{"formula": "amorphous Ge–As–Se (34 at.% Ge, 29 at.% As and 37 at.% Se)", "xc": "r2SCAN+rVV10", "remark": "a learned potential made the glass; its conductivities tend to be high", "Cahill minimum lattice thermal conductivity at 300 K [W m⁻¹ K⁻¹]": 0.37, "Cahill-Pohl lower limit to the thermal conductivity at high T [W m⁻¹ K⁻¹]": 0.38, "longitudinal elastic wave speed [km s⁻¹]": 2.84, "transverse elastic wave velocity [km s⁻¹]": 1.61}